Crystal, Space group, Case, Method, Remark, Result, measured
V₂NbN₃, "P-3m1, No. 164", -, DFT-r2SCAN, doubtful: it includes the strain energy of another functional's geometry, E_form -1.1 eV atom⁻¹, -
digold trioxide, "Fdd2, No. 43", -, PBE0@PBE, -, computed lowest direct bandgap 3.506 eV, -
Pb3ZnSSe3, R3m, -, PET-OMat-S (machine-learned potential), -, wavenumber of the lowest-lying optical phonon at the Brillouin zone centre (negative if imaginary) 10.61 1/cm, -
IrCo₃GeSi₃, "R3, No. 146", at 7.5 GPa, DFT-PBE, -, lattice parameter a 6.371 angstrom; c 7.921 angstrom; crystallographic density Dx 9.410 g/cm3; mean nearest-neighbor separation 2.346 angstrom; shortest center-to-vertex distance in the Si coordination polyhedron 2.334 angstrom; d_max from Si to its first coordination shell 2.929 angstrom, -
TiSiC₂, "R3m, No. 160", +2% axial strain in the [0001] direction, PET-OMat-S (machine-learned potential), -, wavenumber of the lowest-lying optical phonon at the Brillouin zone centre (negative if imaginary) 159.7 1/cm, -
Sn₂SSe, "Amm2, No. 38", fixed Pb₂SSe cell, rev-vdW-DF2, -, mean nearest-neighbor separation 2.660 angstrom; mean distance between the tin site and the 5 closest atoms 2.970 angstrom, -
wurtzite InSb, P63mc, +1.2% biaxial strain in the (11-20) plane, DFT-PBE, -, "strain energy per atom 1.728 meV atom⁻¹; average in-plane normal stress (+ tensile, − compressive) 0.867 GPa", -
CdHgSe₂, "P-4m2, No. 115", (001) plane strained biaxially by -0.5%, WC, -, mean atomic volume 29 A^3/atom, -
TaNb4N5, R-3m, at 12 GPa, MACE-MPA-0 (machine-learned potential), -, mean atomic volume 11 A^3/atom, -
CdMgTe₂, "P3m1, No. 156", (0001) plane strained biaxially by +1.6%, PET-MAD-S 1.6 (machine-learned potential), -, "strain energy per atom 3.689 meV atom⁻¹; average in-plane normal stress (+ tensile, − compressive) 1.049 GPa", -
Zr2NiZnGe2, Immm, -1.6% biaxial strain in the (010) plane, PET-MAD-S 1.6 (machine-learned potential), -, mean atomic volume 16 A^3/atom, -
4H-carborundum, -, -, DFT (LDA), doubtful: it includes the strain energy of another functional's geometry, E_form -0.3 eV atom⁻¹, formation enthalpy -66.6 kJ/mol (4H)
TaWCN, P3m1, -, WC, -, electronic DOS in a window of about ±0.4 eV centered on the Fermi energy 0.286 states/eV per atom, -
Cu8SbAs3, Amm2, -, SCAN, -, electronic DOS in a window of about ±0.4 eV centered on the Fermi energy 0.316 states/eV per atom, -
Sc₂GaAlO₆, "R3, No. 146", +2.25% shear deformation between [0001] and [1-100], MACE-MPA-0 (machine-learned potential), -, strain energy per atom 1.435 meV atom⁻¹; shear component of the stress tensor 1.913 GPa, -
MnCoPdNi, "Pmm2, No. 25", (001) plane strained biaxially by -1%, WC, -, electronic DOS in a window of about ±0.2 eV centered on the Fermi energy 0.793 states/eV per atom; ⟨vF⟩ 2.804 10⁵ m/s; spin polarization around the Fermi energy -49.37 %; maximum local spin moment 3.343 μ_B, -
nickel monoselenide, "P4₂/mmc, No. 131", +1.5% axial strain in the [001] direction, PET-OMat-S (machine-learned potential), -, wavenumber of the lowest-lying optical phonon at the Brillouin zone centre (negative if imaginary) 125.6 1/cm, -
anatase TiO2, I41/amd, -, LDA (VWN), -, computed lowest direct bandgap 2.324 eV, smallest direct gap 3.5 eV (anatase)
ScSb₃Se₃Te₃, "R3m, No. 160", -, PBE+D3(BJ), -, mean atomic volume 28 A^3/atom, -
Pb₃ZrTi₂O₉, "P-3m1, No. 164", -, DFT-HSE06, -, computed lowest direct bandgap 3.509 eV, -
PbGe11, P3m1, -, PET-OMAD-S (machine-learned potential), -, incompressibility 57 GPa, -
CuZr, Cm, -1% biaxial strain in the (001) plane, EAM (force field), doubtful: it relaxed to a cell whose proportions differ from the given one's by over 8%, "strain energy per atom 3.004 meV atom⁻¹; average in-plane normal stress (+ tensile, − compressive) -2.587 GPa", -
Hg2ZnTe3, C2, -, SevenNet-0+D3(BJ) (machine-learned potential), doubtful: it relaxed to a cell whose proportions differ from the given one's by over 8%, incompressibility 22 GPa, -
Cd₂SSe, "P4/mmm, No. 123", at 2 GPa, DFT-PBE, doubtful, electronic DOS in a window of about ±0.2 eV centered on the Fermi energy 0.077 states/eV per atom, -
CdPO₃, "R3, No. 146", -, DFT-PBEsol, -, computed lowest direct bandgap 1.623 eV, -
SnSi₃, "R3m, No. 160", (0001) plane strained biaxially by +4.5%, DFT-HSE06, -, computed VBM–CBM gap 0.5 eV, -
HfZrNb₂O₈, "Pm, No. 6", -, DFT-r2SCAN, doubtful: it includes the strain energy of another functional's geometry, E_form -3.2 eV atom⁻¹, -
SnGeO₄, "Cmmm, No. 65", +1.5% axial strain in the [010] direction, rigid-ion Morse (force field), -, mean atomic volume 11 A^3/atom, -
gallium antimonate, "P3₁21, No. 152", -, SevenNet-l3i5 (machine-learned potential), without LO-TO splitting, highest optical phonon frequency at Γ 823 1/cm, -
Li₈VO₆, "R-3, No. 148", -, DFT-PBEsol, doubtful, electronic DOS in a window of about ±0.4 eV centered on the Fermi energy 0.241 states/eV per atom; spin polarization around the Fermi energy 99.58 %, -
WMo₂AlN₄, "Cm, No. 8", -, MACE-MPA-0 (machine-learned potential), -, mean atomic volume 12 A^3/atom, -
Zn₃TlPAs₂, "P-6m2, No. 187", (0001) plane strained biaxially by +0.5%, DFT-PBEsol, -, mean atomic volume 21 A^3/atom, -